C_O-H complex near the a-Al2O3/a-InGaZn4O7 interface, in the amorphous InGaZn4O7, 6.6 Å away from interface 1 by HISS (remark: one site in one model; shallow levels aren't counted; the passivant doesn't stay bonded at the defect; includes a wider rearrangement of the stack; its depth differs with its charge) → equilibrium trap charge state with E_F at E_v of a-InGaZn4O7 7 e, thermodynamically stable charge state for E_F at the a-InGaZn4O7 CBM -1 e
Ga_Hf point defect close to the interface of amorphous HfO2 on amorphous InGaZn4O7, site in the amorphous HfO2 film, 6.0 Å off interface 2, CN = 6 (O) by HSE06 (remark: one site in one model; shallow levels aren't counted) → equilibrium trap charge state with E_F at E_v of a-InGaZn4O7 2 e, thermodynamically stable charge state for E_F at the a-InGaZn4O7 CBM -1 e